{"formula": "amorphous SiO2 with 4.1 OH/nm²", "case": "band of the rock of CH3 bonded to N (mixed with the antisymmetric deformation of CH3 bonded to N; the highest in wavenumber of 3 such; one mode per cell) at the reacting site before the step O-H* + (O)2Hf(C5H5)(NMe2)* → (O)3Hf(C5H5)* + HNMe2 (earlier: HfCp(NMe2)3 binds at O-H and loses NMe2 as HNMe2, then the grafted group loses NMe2 as HNMe2 to another O-H), 1.5 nm² cell", "xc": "PBEsol", "remark": "such values missed their lab check in r2SCAN+rVV10; one small patch, and a learned potential made the glass", "band position (harmonic approximation) [cm-1]": 1234}